Calculated properties

| Crystal | Case | Theory | Remark | Log10 of an upper bound on the high-pressure rate constant in s⁻¹ (200 °C) | Log10 of an upper bound on the high-pressure rate constant in s⁻¹ (300 °C) | Log10 of an upper bound on the high-pressure rate constant in s⁻¹ (400 °C) |
|---|---|---|---|---|---|---|
| gas-phase reaction SnH2Et2 → SnHEt2 + H | - | a collision-limit estimate on CCSD(T)//PBE0-D3(BJ) | not checked against measurements | -18.3 | -12.1 | -7.8 |
| gas-phase reaction GeF(OH)3 → GeF(OH)2 + OH | - | a collision-limit estimate on r2SCAN-D4//PBE0-D3(BJ) | not checked against measurements | -27.8 | -19.9 | -14.3 |
| gas-phase reaction GeH3(iBu) → GeH3 + iBu | - | a collision-limit estimate on r2SCAN-D4//PBE0-D3(BJ) | not checked against measurements | -12.7 | -7.2 | -3.3 |
| the gas-phase reaction Ba(iPr-amd)2 → Ba(iPr-amd) + iPr-amd | iPr-amd: N,N'-diisopropylacetamidinato | a collision-limit estimate on PBE0-D3(BJ) | not checked against measurements | -19.5 | -12.2 | -7.1 |